baddeleyite (ZrO2), O monovacancy, charge +1, spin 1/2, on the O site with 3 Zr at a mean 2.09 Å, about C1 symmetry, nucleus: Zr with 6 O at 2.04 to 2.26 Å, 3.47 Å from the atom with the most spin; r2SCAN on HSE06 geometries (remark: hardly checked against measurements for such a metal; much of the isotropic part may be the PAW potential's error; the isotropic part is numerically unsure by about 3 MHz; the orbital term is left out, and may be large; the isotropic part lacks core polarization; in a test radical the isotropic part was over 25% off the all-electron value); a_iso(⁹¹Zr): -27.2 MHz